Calculated properties

MgCd3Te3Se (R3m)
functional: GGA-PBEsol
bulk elastic modulus: 42 GPa

Ta4CN (C2/m, #12)
functional: GGA-PBEsol
bulk elastic modulus: 281 GPa

Ru3Pt (Pm-3m, #221)
functional: GGA-PBEsol
bulk elastic modulus: 336 GPa

TiMoPtAl3 (Amm2, #38)
functional: HSE
bulk elastic modulus: 170 GPa